Simulation summary

tetragonal Sr<sub>2</sub>TaNb<sub>4</sub>O<sub>9</sub> (P4/mmm) by r²SCAN → incompressibility 199 GPa
B19 MoIr by r²SCAN → incompressibility 332 GPa
rhombohedral Pt<sub>7</sub>CrN<sub>16</sub> (R-3) by r²SCAN → incompressibility 295 GPa
C2HN7O6 (P21/c) by r²SCAN+rVV10 → incompressibility 14 GPa
rhombohedral Li<sub>4</sub>Fe<sub>3</sub>GaO<sub>8</sub> (R-3m) by r²SCAN+U+rVV10 → incompressibility 137 GPa
rhombohedral Ni<sub>3</sub>Se<sub>8</sub> (R-3) by r²SCAN → incompressibility 62 GPa
orthorhombic BaLu<sub>2</sub>ZnO<sub>5</sub> (Pnma) by r²SCAN → incompressibility 146 GPa
tetragonal Tl<sub>2</sub>HgSnSe<sub>4</sub> (I-42m) by r²SCAN → incompressibility 27 GPa